Simulation summary

Ge3TeSe2 [P3m1] (wavelength: 589) was studied in hybrid DFT (HSE06), where its 589 nm refractive index calculated with the HSE06 hybrid functional equals 5.19 and its double refraction at 589 nm calculated from HSE06 hybrid-functional bands equals 0.908.